First-principles data

Formula & Space group & System & Method & Remark & Specific surface energy [J/m²] & experimental value \\
\hline
(110)-oriented AlCoMnSi surface & F-43m & 4.0 Å thick & DFT-PBEsol & doubtful & 2.38 & - \\
(100)-oriented rutile vanadium dioxide surface & P4_2/mnm & 11.5 Å thick & vdW-DF-cx & doubtful: it includes the strain energy of another functional's geometry & 0.98 & - \\
(100)-oriented beta-NaFeO2-type zinc germanium nitride surface & - & 8.3 Å thick & DFT-PBE & - & 1.50 & - \\
(110)-oriented indium antimonide-I surface & - & 9.4 Å thick & PET-MAD-S 1.6 (machine-learned potential) & - & 0.46 & - \\
InAlAs2 & P3m1 & (11-20) surface, 8.3 Å film & MACE-MPA-0+D3(BJ) (machine-learned potential) & - & 0.66 & - \\
(110)-oriented SiCO4 surface & C222_1 & 13.5 Å thick & RPBE & doubtful: it includes the strain energy of another functional's geometry & 0.11 & - \\
(11-20)-oriented In2PAs surface & P3m1 & 8.4 Å thick & DFT-PBE & doubtful: it includes the strain energy of another functional's geometry & 0.45 & - \\
(010)-oriented B4N3P surface & Cm & 6.8 Å thick & MS2 & doubtful: it includes the strain energy of another functional's geometry & 0.50 & - \\
(0001)-oriented Hg3Li surface & P6_3/mmc & 7.1 Å thick & DFT (LDA) & - & 0.65 & - \\
(11-20)-oriented CuAgI2 surface & P3m1 & 8.6 Å thick & DFT-PBE & doubtful: it includes the strain energy of another functional's geometry & 0.05 & - \\
(110)-oriented zincblende aluminum antimonide surface & - & 6.5 Å thick & DFT-r2SCAN & - & 0.69 & - \\
(110)-oriented Pb2SSe surface & P4/mmm & 6.0 Å thick & DFT-PBE & doubtful: it includes the strain energy of another functional's geometry & 0.13 & - \\
delta′-Ti2N & I41/amd & (110) surface, 4.4 Å film & DFT-PBE & - & 2.68 & - \\
(100)-oriented Ti2BC surface & P2_1/m & 13.1 Å thick & DFT-r2SCAN & - & 1.72 & - \\
rock-salt ZnO & Fm-3m & (110) surface, 10.7 Å film & BLYP & doubtful: it includes the strain energy of another functional's geometry & 1.12 & - \\
SnSiO4 & Cmmm & (010) surface, 9.8 Å film & PET-MAD-S 1.6 (machine-learned potential) & - & 1.46 & - \\
(100)-oriented Cd2Pb3Te5 surface & C2/m & 19.2 Å thick & PET-OMAD-S (machine-learned potential) & - & 0.36 & - \\
LiScS2 & R-3m & (11-20) surface, 7.4 Å film & optB88-vdW & doubtful: it includes the strain energy of another functional's geometry & 1.04 & - \\
PtNiGeSi & Pmn21 & (100) surface, 7.1 Å film & DFT-PBE & - & 1.40 & - \\
clinosafflorite (cobalt diarsenide) & - & (010) slab, 11.6 Å thick & DFT-PBEsol & - & 1.48 & - \\
(100)-oriented MnCaSi surface & P4/nmm & 7.8 Å thick & DFT-PBEsol & - & 1.30 & - \\
FeCo2Ni3 & P4mm & (110) surface, 3.5 Å film & EAM (force field) & - & 1.93 & - \\
(11-20)-oriented HfSiC2 surface & R3m & 4.9 Å thick & SevenNet-l3i5 (machine-learned potential) & doubtful: the cell, or its vacuum, may be too small for this result & 1.37 & - \\
(001)-oriented rocksalt cesium iodide surface & - & 11.7 Å thick & DFT-r2SCAN & - & 0.08 & - \\
(11-20)-oriented layered MoLiO2 surface & R-3m & 5.5 Å thick & DFT-PBEsol & - & 1.55 & - \\
(110)-oriented niobium carbide surface & F-43m & 6.8 Å thick & DFT-PBE & - & 1.90 & NbC (Fm-3m): mean surface energy = 2.35 J/m² \\
(010)-oriented Al4Cu5Ir surface & C2/m & 6.0 Å thick & DFT-r2SCAN & doubtful: it includes the strain energy of another functional's geometry & 1.50 & - \\
(010)-oriented Zn2BeS2Te surface & Imm2 & 7.8 Å thick & LAK & doubtful: it includes the strain energy of another functional's geometry & 0.47 & - \\
(111)-oriented AuCu3-type In3Sc surface & Pm-3m & 7.7 Å thick & DFT-PBEsol & - & 0.78 & - \\
(010)-oriented Al3P2As surface & Imm2 & 11.8 Å thick & PET-OMat-S (machine-learned potential) & - & 0.89 & - \\
(110)-oriented CoCr surface & P4/mmm & 3.5 Å thick & MACE-MPA-0 (machine-learned potential) & - & 2.60 & - \\
(110)-oriented Ti2CN surface & P4/mmm & 4.2 Å thick & PW91 & - & 1.66 & - \\